First-principles data

1. hexagonal Ni3Sn(0001) slab, 4.2 Å slab: PBEsol vacuum work function 4.75 eV
2. monoclinic NaLiS2(0 1 0) slab in C2/m, 4.6 Å slab: HSE06@PBE computed band gap 2.97 eV
3. orthorhombic Mn2Fe3(0 1 0) slab in Fmmm, 5.9 Å slab: PBEsol (remark: doubtful) net spin moment 1.78 Bohr magnetons per atom
4. Co6Pd in C2/m, (100) surface, 4.2 Å film: PBE vacuum work function 4.64 eV
5. InP(1 1 0) slab, 14.5 Å slab: PBE0@PBE computed direct gap E_g,dir 2.315 eV; vs lab value: bulk InP (sphalerite, F-43m): band gap = 1.35 eV (at Γ)
6. cubic CsSbO3 in Pm-3m, tin on the antimony site, 12.5% Sn-doped: r2SCAN a 4.145 Å, average bond length at the dopant site (6 nearest neighbors) 2.149 Å, relative change in mean atomic volume 0.876 %
7. monoclinic Sn2Si3 in Cm, neutral antisite tin on the silicon sublattice (site 6 of 6), supercell of 30 atoms: r2SCAN DOS within ~0.4 eV of E_F 0.111 states/eV per atom
8. orthorhombic InGa2N3(1 0 0) slab in Cmc2_1, 5.0 Å slab: revPBE+D3(BJ) computed band gap 1.26 eV
9. rhombohedral BiMn2SbO6 in R3, neutral antisite antimony on the manganese sublattice (site 2 of 2), supercell of 30 atoms: PBEsol total magnetization of the cell 22 μ_B, maximum atom-resolved spin moment 4.183 μ_B
10. trigonal ZrTa2C3 in P-3m1, manganese on the zirconium site, 1 of 4 replaced: SCAN (remark: doubtful: it includes the strain energy of another functional's geometry) substitution energy E_sub 3.42 eV
11. rhombohedral NbSiC2 in R3m, aluminum on the silicon site, 14.3% Al-doped: BLYP DOS within ~0.4 eV of E_F 0.388 states/eV per atom
12. CuPt-ordered Ga2PAs: GLLB-SC computed direct gap E_g,dir 1.812 eV; vs lab value: GaP0.5As0.5 (alloy, F-43m): smallest direct gap = 2.04 eV (polycrystal, 1e+17 carriers per cm³, 300 K, electroreflectance)
13. KFeSe2 in C2/c, neutral Fe vacancy, 32-atom cell, from the pure elements: r2SCAN+rVV10 (remark: doubtful: it includes the strain energy of another functional's geometry) formation energy E_f 3.19 eV
14. monoclinic BiSb3SeTe5 in Cm, neutral tellurium-site vacancy (site 3 of 5), 30-atom supercell, elemental reference states: LDA (remark: doubtful: it includes the strain energy of another functional's geometry) formation energy E_f 1.44 eV
15. monoclinic NiCu6 in C2/m: EAM (force field) (remark: without LO-TO splitting) highest Γ-point phonon frequency 255 1/cm
16. trigonal TiPd4Te6Se4 in P3m1, iodine on the tellurium site (site 1 of 6), 16.7% I-doped: LDA DOS within ~0.4 eV of E_F 0.555 states/eV per atom
17. MgCdTi2O6 in R3, neutral Ti-on-Mg antisite, 40-atom cell: PBEsol computed max. energy gap near E_F 2.901 eV, computed HOMO-LUMO energy gap ΔE_HL 0.000 eV
18. NiSi, slab model of the (001) surface, ~11 Å thick, outermost Ni replaced by Co: r2SCAN vacuum work function 4.58 eV
19. trigonal HfTiTaN3(11-20) slab in P3m1, 7.7 Å slab: r2SCAN vacuum work function 3.50 eV
20. tetragonal In2AlP3(1 0 0) slab in I-4m2, 6.1 Å slab: PBEsol electron affinity 4.89 eV
21. monoclinic WMoSe2Te2 in Pm, atomically thin sheet, 3L: r2SCAN (remark: doubtful) ionisation energy 5.06 eV
22. hexagonal ZrScAg6 in P-6m2: MACE-MPA-0 (machine-learned potential) formation energy from the elements -0.09 eV atom⁻¹
23. hexagonal Cu3Ge in P-6m2, arsenic on the germanium site, 1 of 9 replaced: PET-OMAD-S (machine-learned potential) substitution energy E_sub 0.31 eV
24. AlN, atomically thin sheet: PBEsol avg. NN distance r_NN 1.799 Å, geometric thickness (center to center of the outermost atoms) 0.000 Å, avg. distance from Al to its 3 NNs 1.799 Å